Simulation summary

* Cu2WO4 (P-1, triclinic), Cl at the O position (Cl_{O}), crystallographic site 2i, (x, y, z) = (0.49, 0.45, 0.66): r²SCAN with HSE06 band edges charge-state transition level (0/+) referenced to the VBM 1.26 eV, charge-state transition level (0/+) under the CBM 1.08 eV, charge-state transition level (−/0) referenced to the VBM 1.88 eV, charge-state transition level (−/0) under the CBM 0.46 eV
* BiSbTe3 (R-3m, rhombohedral), random solid solution: r²SCAN+rVV10 formation enthalpy -0.20 eV atom⁻¹
* Rb3MnH5 (I4/mcm), (100) surface, ending in Rb over 2 H: r2SCAN surface energy σ 0.33 J m-2
* 1T-SiTe2: r²SCAN+rVV10 cell volume per atom 27.9 Å3/atom